Calculated properties

* Ge₆Si₅C₅ [Cm], at 2 GPa: DFT (LDA) DOS within ~0.4 eV of EF 0.229 states/eV per atom
* MnIr₂Al₃ [P4/mmm], -1.2% equibiaxial strain in (110): optB86b-vdW net spin moment 0.3 μB per atom